DFT results

Crystal & Case & Method & Remark & Result \\
\hline
free-standing HfO$_2$ slab (parent phase: antipolar orthorhombic Pbca, orientation: (211), cation layers: 5) & both surfaces with 4 × (2 F in place of one O) per 89 Å² cell each, indexed to a 10.0 Å × 5.2 Å × 5.0 Å cell & r2SCAN+rVV10 & not checked against measurements & spacing between cation layers 1 and 2 (counted from the surface, mean of both faces) 2.932 Å; spacing between cation layers 2 and 3 (counted from the surface, mean of both faces) 2.931 Å \\
a free-standing (010) film of 10 cation layers cut from β (C2/m) Ga2O3 & indexed on a 12.2 × 3.0 × 5.8 Å cell, in-plane lattice relaxed, with areas as cut, bare & r2SCAN+rVV10 & not checked against measurements & spacing between cation layers 1 and 2 (counted from the surface, mean of both faces) 1.755 Å; spacing between cation layers 2 and 3 (counted from the surface, mean of both faces) 1.483 Å; spacing between cation layers 3 and 4 (counted from the surface, mean of both faces) 1.563 Å; spacing between cation layers 4 and 5 (counted from the surface, mean of both faces) 1.512 Å; spacing between cation layers 5 and 6 (counted from the surface, mean of both faces) 1.545 Å \\
a free-standing (110) film of 4 cation layers cut from α-PbO2-type (Pbcn) GeO2 & indexed on a 4.3 × 5.3 × 4.8 Å cell, with 3 H2O taken up on each face per 33 Å² cell & r2SCAN+rVV10 & not checked against measurements & spacing between cation layers 1 and 2 (counted from the surface, mean of both faces) 3.350 Å; spacing between cation layers 2 and 3 (counted from the surface, mean of both faces) 3.345 Å \\